## ordered In0.8Ga0.2P0.8As0.2 (I-4m2)
GFN1-xTB (tight binding) results
Voigt–Reuss–Hill shear modulus: 24.94 GPa
polycrystalline Young's modulus (Hill): 66.54 GPa
c11: 105.7 GPa
c12: 37.89 GPa
c13: 55.46 GPa
c33: 91.13 GPa

## Pt3 Zr2 (Cmcm)
PET-MAD-S 1.6 (machine-learned potential) results
Voigt–Reuss–Hill shear modulus: 50.90 GPa
polycrystalline Young's modulus (Hill): 135.4 GPa
ν_VRH: 0.330
isotropic aggregate VP: 3.773 km/s
vt (polycrystal): 1.900 km/s
Debye temperature ΘD from the average sound velocity: 241.7 K

## Al2 Ni1 Ru1 (P4/mmm)
SevenNet-0 (machine-learned potential) results
Voigt–Reuss–Hill shear modulus: 49.90 GPa
polycrystalline Young's modulus (Hill): 139.2 GPa
c11: 271.5 GPa
c12: 215.0 GPa
c13: 185.4 GPa
c33: 266.8 GPa

## Co1 Si2 (C2/m)
PET-OMat-S (machine-learned potential) results
Voigt–Reuss–Hill shear modulus: 77.90 GPa
polycrystalline Young's modulus (Hill): 199.3 GPa
ν_VRH: 0.279
isotropic aggregate VP: 7.117 km/s
vt (polycrystal): 3.940 km/s
Debye temperature ΘD from the average sound velocity: 560.2 K
measured: Co1 Si2 (Fm-3m): Young's modulus = 160 GPa, Debye temperature = 520 K (calorimetric, low-temperature specific heat)

## Hf2 N1 Tl1 (R3m)
MACE-MPA-0 (machine-learned potential) results
Voigt–Reuss–Hill shear modulus: 60.48 GPa
polycrystalline Young's modulus (Hill): 157.1 GPa
c11: 216.9 GPa
c12: 77.19 GPa
c13: 88.95 GPa
c33: 230.0 GPa

## Co9 Cu5 (Amm2)
MEAM (force field) results
Voigt–Reuss–Hill shear modulus: 63.27 GPa
polycrystalline Young's modulus (Hill): 169.0 GPa
ν_VRH: 0.335
isotropic aggregate VP: 5.394 km/s
vt (polycrystal): 2.685 km/s
Debye temperature ΘD from the average sound velocity: 397.9 K

## Cd2 Pb1 Se4 Sn1 (Pmmm)
SevenNet-l3i5 (machine-learned potential) results
Voigt–Reuss–Hill shear modulus: 23.18 GPa
polycrystalline Young's modulus (Hill): 60.69 GPa
ν_VRH: 0.309
isotropic aggregate VP: 3.497 km/s
vt (polycrystal): 1.839 km/s
Debye temperature ΘD from the average sound velocity: 206.0 K

## Al1 Sb1 Se1 Zn1 (R3m)
WC results
Voigt–Reuss–Hill shear modulus: 25.75 GPa
polycrystalline Young's modulus (Hill): 66.69 GPa
c11: 92.86 GPa
c12: 35.60 GPa
c13: 32.46 GPa

## S2 Sc3 Te2 (C2/m)
MACE-MPA-0 (machine-learned potential) results
Voigt–Reuss–Hill shear modulus: 33.08 GPa
polycrystalline Young's modulus (Hill): 81.34 GPa
ν_VRH: 0.230
isotropic aggregate VP: 4.585 km/s
vt (polycrystal): 2.716 km/s
Debye temperature ΘD from the average sound velocity: 310.4 K

## Cl6 K1 Li1 Mn1 (P312)
PBEsol results
Voigt–Reuss–Hill shear modulus: 6.99 GPa
polycrystalline Young's modulus (Hill): 18.23 GPa
c11: 29.72 GPa
c12: 12.25 GPa
c13: 10.37 GPa
c33: 18.91 GPa

## Se1 Sn1 (P63mc)
rev-vdW-DF2 results
Voigt–Reuss–Hill shear modulus: 15.44 GPa
polycrystalline Young's modulus (Hill): 39.03 GPa
c11: 66.78 GPa
c12: 29.87 GPa
c13: 14.45 GPa
c33: 27.98 GPa
measured: Se1 Sn1 (Pnma): Young's modulus = 26.4 GPa (ultrasonic pulse echo); Se1 Sn1 (α, Pnma): shear modulus = 16 GPa

## Bi1 Ge1 Na1 Te3 (P3m1)
PET-OMat-S (machine-learned potential) results
Voigt–Reuss–Hill shear modulus: 15.08 GPa
polycrystalline Young's modulus (Hill): 38.91 GPa
c11: 60.06 GPa
c12: 18.94 GPa
c13: 21.37 GPa
c33: 39.15 GPa

## In1 N1 Y3 (Pm-3m), lattice fixed to that of Y3TiN
PBEsol results
Voigt–Reuss–Hill shear modulus: 70.64 GPa
polycrystalline Young's modulus (Hill): 170.0 GPa
c11: 195.9 GPa
c12: 45.17 GPa
c44: 67.66 GPa
ν_VRH: 0.203

## Ba1 Cd2 Cs2 Se4 (C2/m)
PBEsol results
Voigt–Reuss–Hill shear modulus: 11.92 GPa
polycrystalline Young's modulus (Hill): 29.91 GPa
ν_VRH: 0.254
isotropic aggregate VP: 2.666 km/s
vt (polycrystal): 1.530 km/s

## Ge1 Ru1 (P6/mmm)
PET-OMat-S (machine-learned potential) results
Voigt–Reuss–Hill shear modulus: 65.69 GPa
polycrystalline Young's modulus (Hill): 174.4 GPa
c11: 267.7 GPa
c12: 201.2 GPa
c13: 59.74 GPa
c33: 343.8 GPa

## AgAu3Bi4O8 (R-3m)
MACE-MPA-0 (machine-learned potential) results
Voigt–Reuss–Hill shear modulus: 19.09 GPa
polycrystalline Young's modulus (Hill): 52.96 GPa
c11: 96.58 GPa
c12: 51.01 GPa
c13: 67.30 GPa
c33: 181.7 GPa